{"formula": "ZnSnO₂", "sg": "P4mm, No. 99", "xc": "DFT-LDA", "remark": "doubtful", "hole mass (harmonic mean over directions) [m_e]": 0.964}
{"formula": "ordered Ta₀.₂₅Nb₀.₇₅N", "sg": "Pmm2, No. 25", "case": "-3% [010] uniaxial strain", "xc": "GGA-PBE", "remark": "doubtful: the gap is so narrow that the bands may be inverted", "hole mass (harmonic mean over directions) [m_e]": 0.830}
{"formula": "LiBiO₂", "sg": "P4mm, No. 99", "xc": "PBE+D3(BJ)", "hole mass (harmonic mean over directions) [m_e]": 0.732}
{"formula": "Na₂O", "sg": "Pnma, No. 62", "xc": "GGA-PBE", "remark": "doubtful", "hole mass (harmonic mean over directions) [m_e]": 1.047}
{"formula": "Rb₄Si₂GeCS₂", "sg": "Cm, No. 8", "case": "+0.8% [100] uniaxial strain", "xc": "GGA-PBE", "remark": "doubtful", "hole mass (harmonic mean over directions) [m_e]": 1.875}
{"formula": "NiHfO₃", "sg": "R3c, No. 161", "case": "in the NiTiO₃ lattice", "xc": "GGA-PBEsol", "remark": "doubtful", "hole mass (harmonic mean over directions) [m_e]": 3.665}
{"formula": "Ge2SSe3", "sg": "C2", "xc": "r²SCAN", "remark": "doubtful", "hole mass (harmonic mean over directions) [m_e]": 0.558}
{"formula": "4H-Si", "case": "biaxial ε∥ = +2%, (112̄0) plane", "xc": "GFN1-xTB (tight binding)", "hole mass (harmonic mean over directions) [m_e]": 0.403, "energy relative to the unstrained cell [meV/atom]": 8.995, "mean in-plane stress, positive in tension [GPa]": 3.173, "measured": "unstrained Si (Fd-3m): hole mass = 0.5 m_e (density-of-states)"}